Computed values

1. F-modified TiN(100) (1.4 F nm⁻² added to the bare surface), recoil ejection of TiF from the surface, 8.762 eV center-of-mass recoil of TiF along the outward normal, with its Ti atom 1.83 Å below the highest atom and 5 Ti-N bonds to the substrate, cell area 0.71 nm², T = 0 K, one trajectory: r²SCAN molecular dynamics attractive force drawing TiF back to the surface after 10.25 fs 2.79 eV/Å, attractive force drawing TiF back to the surface after 22 fs 4.43 eV/Å, attractive force drawing TiF back to the surface after 35.47 fs 4.02 eV/Å, attractive force drawing TiF back to the surface after 51.57 fs 2.67 eV/Å, attractive force drawing TiF back to the surface after 74.03 fs 1.31 eV/Å, attractive force drawing TiF back to the surface after 104.9 fs 0.80 eV/Å